crystal & space group & system & theory & remark & result & measured \\
\hline
Li$_2$Hg$_2$O$_2$(O$_2$) & P$\bar{1}$ & - & HSE06 hybrid DFT & - & calculated bandgap energy 2.05 eV & - \\
Mg$_4$TaN$_4$ & P$\bar{1}$ & - & r2SCAN meta-GGA & - & average volume per atom 11.8 Å³ per atom & - \\
AuGa3O6 & P2/m & - & HSE06 hybrid DFT & - & calculated bandgap energy 3.19 eV & - \\
Hf6V2Ge & P-6m2 & - & r2SCAN meta-GGA & - & net magnetization 0.00 μ_B/atom & - \\
K$_3$AgTe$_2$ & Ibam & - & r2SCAN meta-GGA & - & net magnetization 0.00 μ_B/atom & - \\
K$_9$Sr$_2$Si$_3$O$_{12}$(NO$_3$) & R3 & - & r2SCAN meta-GGA & - & net magnetization 0.00 μ_B/atom & - \\
Mo$_3$Al$_4$B$_2$ & Cmcm & - & r2SCAN meta-GGA & - & maximum on-site magnetic moment 0.54 Bohr magnetons; volume magnetization μ$_{0M}$ 0.00 T; Fermi-level spin polarization magnitude 0.00 %; energy gain of the FM state over the most stable alternative spin configuration -20 meV per magnetic atom & - \\
Sr$_2$VO$_4$F & I4$_1$/amd & - & r2SCAN meta-GGA & - & heat of formation -3.17 eV/atom & - \\
V$_5$As$_2$Se$_4$ & Pnnm & - & r²SCAN+rVV10 & - & crystallographic density D$_x$ 6.06 g/cm3; cohesive energy (E$_{coh}$) 4.67 eV/atom; N(E$_F$) 0.356 per eV per atom & - \\
Y$_3$WN$_5$ & Pnma & - & r2SCAN meta-GGA & - & average volume per atom 15.3 Å³ per atom & - \\
Sr$_2$Ca$_2$NiMnNb$_2$O$_{12}$(010) surface & Cc & - & r2SCAN meta-GGA & - & γ$_{surf}$ 1.45 J m⁻² & - \\
Ni$_2$Rh$_2$O$_5$ & R$\bar{3}$m & - & r²SCAN+U & - & heat of formation -0.95 eV/atom & - \\
Mg3MoN4 & P2/c & - & r2SCAN meta-GGA & - & crystallographic density D$_x$ 4.59 g/cm3; energy above the lowest-energy combination of other phases 102 meV atom⁻¹; cohesive energy (E$_{coh}$) 4.64 eV/atom & - \\
BaBiCuF$_7$ & C2/m & - & r2SCAN meta-GGA & - & maximum on-site magnetic moment 0.74 Bohr magnetons; volume magnetization μ$_{0M}$ 0.00 T; energy gain of the FM state over the most stable alternative spin configuration -33.1 meV per magnetic atom & - \\
Mo$_{20}$Ge$_{17}$ & P2/m & - & the learned potential PET-MAD, at its own relaxed structure and not DFT's & - & mean atomic volume of the MLFF-optimized structure 15.40 Å³ per atom; formation energy from a machine learning potential at its own optimized geometries 0.001 eV/atom; MLIP energy above competing phases (MLIP-relaxed structures) 147 meV atom⁻¹ & - \\
ZrGe2 & Cmcm & - & r2SCAN meta-GGA & - & crystallographic density D$_x$ 7.17 g/cm3; cohesive energy (E$_{coh}$) 5.11 eV/atom; N(E$_F$) 0.259 per eV per atom & - \\
CuAuSe & Cmme & - & r²SCAN+rVV10 & - & heat of formation 0.03 eV/atom & - \\
SiO & Pmna & - & r²SCAN+rVV10 & - & heat of formation -1.86 eV/atom & SiO (amorphous): formation enthalpy = -445.6 kJ/mol (298 K) \\
SrCu$_3$ & R$\bar{3}$m & - & r2SCAN meta-GGA & - & heat of formation -0.06 eV/atom & - \\
Fe2ScSbS5 & C2/m & - & r²SCAN+rVV10 & - & heat of formation -0.88 eV/atom & - \\
YCoSi2 & Immm & (105) surface, no spin & r2SCAN meta-GGA & - & work function 3.92 eV & - \\
Cu$_2$Ga$_5$O$_2$N & Pmm2 & - & r2SCAN meta-GGA & - & average volume per atom 15.0 Å³ per atom & - \\
NaBaCr2F9 & P21/c & - & r²SCAN+U & - & bulk elastic modulus 57 GPa & - \\
berdesinskiite (TiV$_2$O$_5$) & - & - & r²SCAN+U & the magnetic order is undecided & net magnetization 0.50 μ_B/atom & - \\
Hg$_2$OS & P$\bar{1}$ & - & r²SCAN+rVV10 & - & heat of formation -0.53 eV/atom & - \\
Sr$_3$MgGeP$_4$ & P2$_1$2$_1$2$_1$ & - & r2SCAN meta-GGA & - & crystallographic density D$_x$ 3.52 g/cm3; energy above the lowest-energy combination of other phases 69 meV atom⁻¹; cohesive energy (E$_{coh}$) 3.73 eV/atom & - \\
Ca2Y2O5 & I4/mmm & - & r2SCAN meta-GGA & - & crystallographic density D$_x$ 3.45 g/cm3; energy above the lowest-energy combination of other phases 313 meV atom⁻¹; cohesive energy (E$_{coh}$) 6.22 eV/atom & - \\
Cr6Co3NiSi2C2 & Pmm2 & - & r2SCAN meta-GGA & - & maximum on-site magnetic moment 2.27 Bohr magnetons; volume magnetization μ$_{0M}$ 0.35 T; Fermi-level spin polarization magnitude 24 %; energy gain of the FM state over the most stable alternative spin configuration -85 meV per magnetic atom & - \\
NdCrO$_3$ (neodymium orthochromite) & Pnma & - & r²SCAN+U & 4f moments left out & net magnetization 0.00 μ_B/atom & - \\
SrBeSi & P6$_3$/mmc & - & r2SCAN meta-GGA & - & net magnetization 0.00 μ_B/atom & - \\
CsMn2SbBr2 & P-42m & - & r²SCAN+rVV10 & - & heat of formation -1.01 eV/atom & - \\
ZnWN$_2$ & P6$_3$/mmc & - & r2SCAN meta-GGA & - & crystallographic density D$_x$ 11.71 g/cm3; energy above the lowest-energy combination of other phases 35 meV atom⁻¹; cohesive energy (E$_{coh}$) 5.17 eV/atom & - \\